compound	space group	method	result
RhSc2Si3	P6_3/mmc, No. 194	DFT-r2SCAN	intraband plasma frequency 2.74 eV; root-mean-square Fermi velocity 4.14 ×10⁵ m/s; ρ_0 × λ 29.2 ×10⁻¹⁶ Ω m²; lowest Drude plasma frequency 2.69 eV; maximum Drude plasma frequency 2.82 eV; ρλ product along the best axis 25.6 ×10⁻¹⁶ Ω m²
Co6MoNb	P-6m2, No. 187	DFT-r2SCAN	intraband plasma frequency 3.27 eV; root-mean-square Fermi velocity 3.66 ×10⁵ m/s; ρ_0 × λ 20.2 ×10⁻¹⁶ Ω m²; lowest Drude plasma frequency 3.15 eV; maximum Drude plasma frequency 3.49 eV; ρλ product along the best axis 16.9 ×10⁻¹⁶ Ω m²
TiSc5P6	C2/m, No. 12	DFT-r2SCAN	intraband plasma frequency 3.41 eV; root-mean-square Fermi velocity 6.28 ×10⁵ m/s; ρ_0 × λ 27.0 ×10⁻¹⁶ Ω m²; lowest Drude plasma frequency 3.30 eV; maximum Drude plasma frequency 3.53 eV; ρλ product along the best axis 25.2 ×10⁻¹⁶ Ω m²
ZnIr2Ti	Fm-3m, No. 225	DFT-r2SCAN	intraband plasma frequency 1.58 eV; root-mean-square Fermi velocity 4.04 ×10⁵ m/s; ρ_0 × λ 88.5 ×10⁻¹⁶ Ω m²
Ru6LaCaB4	Pmmm, No. 47	DFT-r2SCAN	intraband plasma frequency 3.82 eV; root-mean-square Fermi velocity 3.38 ×10⁵ m/s; ρ_0 × λ 13.1 ×10⁻¹⁶ Ω m²; lowest Drude plasma frequency 2.59 eV; maximum Drude plasma frequency 5.25 eV; ρλ product along the best axis 7.81 ×10⁻¹⁶ Ω m²
Sn11Y5	Immm, No. 71	DFT-r2SCAN	intraband plasma frequency 4.09 eV; root-mean-square Fermi velocity 6.73 ×10⁵ m/s; ρ_0 × λ 21.7 ×10⁻¹⁶ Ω m²; lowest Drude plasma frequency 2.50 eV; maximum Drude plasma frequency 5.01 eV; ρλ product along the best axis 15.1 ×10⁻¹⁶ Ω m²
Ga8PtLa2	P4/mmm, No. 123	DFT-r2SCAN	intraband plasma frequency 4.49 eV; root-mean-square Fermi velocity 6.81 ×10⁵ m/s; ρ_0 × λ 17.4 ×10⁻¹⁶ Ω m²; lowest Drude plasma frequency 2.93 eV; maximum Drude plasma frequency 5.10 eV; ρλ product along the best axis 13.7 ×10⁻¹⁶ Ω m²
Ba3YMnS6	R-3c	r2SCAN+rVV10	intraband plasma frequency 1.06 eV; root-mean-square Fermi velocity 1.93 ×10⁵ m/s; ρ_0 × λ 85.5 ×10⁻¹⁶ Ω m²; lowest Drude plasma frequency 1.02 eV; maximum Drude plasma frequency 1.08 eV; ρλ product along the best axis 83.1 ×10⁻¹⁶ Ω m²
Pt5KGe2	Immm, No. 71	DFT-r2SCAN	intraband plasma frequency 4.36 eV; root-mean-square Fermi velocity 5.72 ×10⁵ m/s; ρ_0 × λ 16.9 ×10⁻¹⁶ Ω m²; lowest Drude plasma frequency 3.45 eV; maximum Drude plasma frequency 5.36 eV; ρλ product along the best axis 11.8 ×10⁻¹⁶ Ω m²
TiMnB3	Cmcm	DFT-r2SCAN	intraband plasma frequency 2.63 eV; root-mean-square Fermi velocity 3.17 ×10⁵ m/s; ρ_0 × λ 25.2 ×10⁻¹⁶ Ω m²; lowest Drude plasma frequency 2.07 eV; maximum Drude plasma frequency 2.87 eV; ρλ product along the best axis 20.4 ×10⁻¹⁶ Ω m²
Y7Sr	Fm-3m, No. 225	DFT-r2SCAN	intraband plasma frequency 1.58 eV; root-mean-square Fermi velocity 2.05 ×10⁵ m/s; ρ_0 × λ 46.2 ×10⁻¹⁶ Ω m²
AlPt2CeSi	P4/nmm, No. 129	DFT-r2SCAN	intraband plasma frequency 3.54 eV; root-mean-square Fermi velocity 3.69 ×10⁵ m/s; ρ_0 × λ 15.7 ×10⁻¹⁶ Ω m²; lowest Drude plasma frequency 2.56 eV; maximum Drude plasma frequency 3.94 eV; ρλ product along the best axis 12.8 ×10⁻¹⁶ Ω m²
IrCaSi2	Cmcm, No. 63	DFT-r2SCAN	intraband plasma frequency 4.40 eV; root-mean-square Fermi velocity 6.47 ×10⁵ m/s; ρ_0 × λ 17.5 ×10⁻¹⁶ Ω m²; lowest Drude plasma frequency 3.33 eV; maximum Drude plasma frequency 5.45 eV; ρλ product along the best axis 12.2 ×10⁻¹⁶ Ω m²
Sr4Ba5	I4/mmm, No. 139	DFT-r2SCAN	intraband plasma frequency 1.63 eV; root-mean-square Fermi velocity 2.91 ×10⁵ m/s; ρ_0 × λ 58.4 ×10⁻¹⁶ Ω m²; lowest Drude plasma frequency 1.41 eV; maximum Drude plasma frequency 2.01 eV; ρλ product along the best axis 39.0 ×10⁻¹⁶ Ω m²
GaZn2Ir3	Cmmm, No. 65	DFT-r2SCAN	intraband plasma frequency 7.03 eV; root-mean-square Fermi velocity 9.69 ×10⁵ m/s; ρ_0 × λ 9.83 ×10⁻¹⁶ Ω m²; lowest Drude plasma frequency 6.96 eV; maximum Drude plasma frequency 7.17 eV; ρλ product along the best axis 9.40 ×10⁻¹⁶ Ω m²
gamma-CuTi-type AgZr	-	DFT-r2SCAN	intraband plasma frequency 4.49 eV; root-mean-square Fermi velocity 5.33 ×10⁵ m/s; ρ_0 × λ 13.4 ×10⁻¹⁶ Ω m²; lowest Drude plasma frequency 4.23 eV; maximum Drude plasma frequency 4.62 eV; ρλ product along the best axis 12.3 ×10⁻¹⁶ Ω m²
Cu2CrTi3P6O24	P1, No. 1	r2SCAN+U	intraband plasma frequency 0.25 eV; root-mean-square Fermi velocity 0.26 ×10⁵ m/s; ρ_0 × λ 213 ×10⁻¹⁶ Ω m²; lowest Drude plasma frequency 0.09 eV; maximum Drude plasma frequency 0.40 eV; ρλ product along the best axis 90.9 ×10⁻¹⁶ Ω m²
Zn5Pt2Ba	Immm, No. 71	DFT-r2SCAN	intraband plasma frequency 4.65 eV; root-mean-square Fermi velocity 6.15 ×10⁵ m/s; ρ_0 × λ 15.9 ×10⁻¹⁶ Ω m²; lowest Drude plasma frequency 3.62 eV; maximum Drude plasma frequency 5.41 eV; ρλ product along the best axis 12.8 ×10⁻¹⁶ Ω m²
BaCaRhGa	R3m	r2SCAN+rVV10	intraband plasma frequency 2.78 eV; root-mean-square Fermi velocity 3.78 ×10⁵ m/s; ρ_0 × λ 25.4 ×10⁻¹⁶ Ω m²; lowest Drude plasma frequency 2.41 eV; maximum Drude plasma frequency 2.95 eV; ρλ product along the best axis 23.3 ×10⁻¹⁶ Ω m²
VCo3	Pm-3m	DFT-r2SCAN	intraband plasma frequency 4.15 eV; root-mean-square Fermi velocity 3.32 ×10⁵ m/s; ρ_0 × λ 10.9 ×10⁻¹⁶ Ω m²; spin polarization P of the electric current -53 %
Ir5RuY6	Immm, No. 71	DFT-r2SCAN	intraband plasma frequency 4.60 eV; root-mean-square Fermi velocity 7.64 ×10⁵ m/s; ρ_0 × λ 19.3 ×10⁻¹⁶ Ω m²; lowest Drude plasma frequency 4.29 eV; maximum Drude plasma frequency 4.76 eV; ρλ product along the best axis 18.8 ×10⁻¹⁶ Ω m²
Ta5Nb5Mo2	C2/m	DFT-r2SCAN	intraband plasma frequency 5.98 eV; root-mean-square Fermi velocity 4.58 ×10⁵ m/s; ρ_0 × λ 6.94 ×10⁻¹⁶ Ω m²; lowest Drude plasma frequency 5.91 eV; maximum Drude plasma frequency 6.09 eV; ρλ product along the best axis 6.73 ×10⁻¹⁶ Ω m²
Zr3Rh2IrGa3	P-62m	DFT-r2SCAN	intraband plasma frequency 3.35 eV; root-mean-square Fermi velocity 3.73 ×10⁵ m/s; ρ_0 × λ 18.0 ×10⁻¹⁶ Ω m²; lowest Drude plasma frequency 2.60 eV; maximum Drude plasma frequency 4.49 eV; ρλ product along the best axis 11.3 ×10⁻¹⁶ Ω m²
Ga8Pd3La3	Immm, No. 71	DFT-r2SCAN	intraband plasma frequency 2.73 eV; root-mean-square Fermi velocity 3.64 ×10⁵ m/s; ρ_0 × λ 27.8 ×10⁻¹⁶ Ω m²; lowest Drude plasma frequency 2.50 eV; maximum Drude plasma frequency 3.01 eV; ρλ product along the best axis 24.7 ×10⁻¹⁶ Ω m²
Au2RhCa4	R-3m, No. 166	DFT-r2SCAN	intraband plasma frequency 3.14 eV; root-mean-square Fermi velocity 4.95 ×10⁵ m/s; ρ_0 × λ 25.2 ×10⁻¹⁶ Ω m²; lowest Drude plasma frequency 3.03 eV; maximum Drude plasma frequency 3.35 eV; ρλ product along the best axis 22.9 ×10⁻¹⁶ Ω m²
Ta3TiSc4N8	R-3m, No. 166	DFT-r2SCAN	intraband plasma frequency 6.06 eV; root-mean-square Fermi velocity 6.78 ×10⁵ m/s; ρ_0 × λ 9.61 ×10⁻¹⁶ Ω m²; lowest Drude plasma frequency 4.97 eV; maximum Drude plasma frequency 6.53 eV; ρλ product along the best axis 8.37 ×10⁻¹⁶ Ω m²
Ir3RuCr4	I4/mmm, No. 139	DFT-r2SCAN	intraband plasma frequency 4.96 eV; root-mean-square Fermi velocity 3.17 ×10⁵ m/s; ρ_0 × λ 7.22 ×10⁻¹⁶ Ω m²; lowest Drude plasma frequency 4.47 eV; maximum Drude plasma frequency 5.18 eV; ρλ product along the best axis 6.76 ×10⁻¹⁶ Ω m²
CoNi3Ge2	P-1	DFT-r2SCAN	intraband plasma frequency 2.06 eV; root-mean-square Fermi velocity 2.35 ×10⁵ m/s; ρ_0 × λ 29.6 ×10⁻¹⁶ Ω m²; lowest Drude plasma frequency 1.96 eV; maximum Drude plasma frequency 2.17 eV; ρλ product along the best axis 26.3 ×10⁻¹⁶ Ω m²
BiCa2Sb2	P4/mbm, No. 127	r2SCAN+rVV10	intraband plasma frequency 3.07 eV; root-mean-square Fermi velocity 4.25 ×10⁵ m/s; ρ_0 × λ 27.2 ×10⁻¹⁶ Ω m²; lowest Drude plasma frequency 2.56 eV; maximum Drude plasma frequency 3.89 eV; ρλ product along the best axis 23.7 ×10⁻¹⁶ Ω m²
ZnMgY3	Cmcm, No. 63	DFT-r2SCAN	intraband plasma frequency 1.68 eV; root-mean-square Fermi velocity 1.74 ×10⁵ m/s; ρ_0 × λ 32.8 ×10⁻¹⁶ Ω m²; lowest Drude plasma frequency 1.58 eV; maximum Drude plasma frequency 1.76 eV; ρλ product along the best axis 29.2 ×10⁻¹⁶ Ω m²
Mg3Al	P63/mmc	DFT-r2SCAN	intraband plasma frequency 7.03 eV; root-mean-square Fermi velocity 9.21 ×10⁵ m/s; ρ_0 × λ 9.76 ×10⁻¹⁶ Ω m²; lowest Drude plasma frequency 6.88 eV; maximum Drude plasma frequency 7.31 eV; ρλ product along the best axis 9.09 ×10⁻¹⁶ Ω m²
InRh3Ba3	Cmcm, No. 63	DFT-r2SCAN	intraband plasma frequency 2.38 eV; root-mean-square Fermi velocity 3.39 ×10⁵ m/s; ρ_0 × λ 31.9 ×10⁻¹⁶ Ω m²; lowest Drude plasma frequency 1.94 eV; maximum Drude plasma frequency 2.98 eV; ρλ product along the best axis 21.5 ×10⁻¹⁶ Ω m²